Simulation summary

| Compound | Space group | System | Theory | Remark | Result |
|---|---|---|---|---|---|
| Na3Ba3AsSb2 | - | (10-10) film, ≈7-Å-thick layer, indices in the ordered crystal's lattice basis | r2SCAN | - | valence band maximum below the vacuum level 2.97 eV |
| SrGe2As2 | - | neutral missing Ge atom in a sheet, 35 atoms per supercell, pure elements as reference | PBEsol | - | E_f 1.17 eV |
| CoTe | P4/nmm | sheet, 3 layers | rVV10 | - | vacuum work function 4.24 eV |
| W2B3 | Imm2 | (100) surface, 9.1 Å film | HSE06 | doubtful: it includes the strain energy of another functional's geometry | surface energy per unit area 3.66 J m⁻² |